DFT results

low-density a-InGaZnO4 model with ρ = 5.24 g·cm⁻³, In atom (bonded to 5 O; 3.09 Å from the defect) at interstitial H (charge +1; as a hydroxyl; nearest metals Zn at 2.4 Å, In at 2.6 Å, In at 2.9 Å, In at 3.1 Å and Ga at 3.2 Å)
functional: DFT-r2SCAN
remark: such values missed their lab check, which had only other elements; a learned potential made the glass
¹¹⁵In nuclear quadrupole coupling constant (C_Q): 229 MHz
EFG tensor asymmetry: 0.77